Computed values

- half-Heusler ScPdBi: r²SCAN (remark: doubtful: two programs disagree under PBEsol) calculated smallest direct gap 0.484 eV
- Fr2PdH6 (Fm-3m), pressurized to 1 GPa: RS-DDH calculated smallest direct gap 5.649 eV
- BiAgSeS (P3m1), in the YAgSeS lattice: r²SCAN calculated smallest direct gap 0.774 eV
- MgZrO3 (magnesium zirconium trioxide) (R-3c): HSE (remark: doubtful: two programs disagree under PBEsol) calculated smallest direct gap 5.795 eV